Crystal  Space group  Case  Theory  Remark  ΔE vs. R-3m order [meV per atom]
LaLuP2  Imma  -  r2SCAN  -  36.33
ZrTi3S8  #10  -  rVV10  -  2.371
PdAu  #74  -  r2SCAN  -  -9.394
CaGeTe2  #123  -  PBEsol  -  -12.57
Na2BrI  #123  P2/m site ordering, fraction of unlike pairs = 67%  WC  doubtful: it includes the strain energy of another functional's geometry  12.90
CaZrN2  P4/mmm  P2/m order with 67% unlike pairs  RPA@r2SCAN  -  276.6
IrCo2PdGa4  C2/m  C2/m order  SevenNet-0 (machine-learned potential)  doubtful: the cells may differ in a second way, such as a distortion that only some of them made, so their differences needn't come from the stated change  -0.703
La2AsSb  #227  -  PBEsol  -  0.373
Hf3ZrS8  #12  -  vdW-DF2  doubtful: it includes the strain energy of another functional's geometry  0.072
TiAg  #227  -  PET-OMat-S (machine-learned potential)  -  117.4
Y2BiTe  #74  -  WC  doubtful: it includes the strain energy of another functional's geometry  -2.796
PbMgSSe  R3m  R3m order with 50% unlike pairs  PBEsol  -  -3.228